With PBE+D3, we obtain for Na3As-type Na3Sb a direction-averaged hole mass m_h (harmonic mean) of 0.196 m_e.

With AM05, we obtain for rock salt NaBr (-3.6% biaxial strain in the (001) plane) a direction-averaged hole mass m_h (harmonic mean) of 0.969 m_e, a strain-induced change in total energy of 12.83 meV per atom and a mean in-plane stress σ_∥ (positive = tensile) of -2.042 GPa.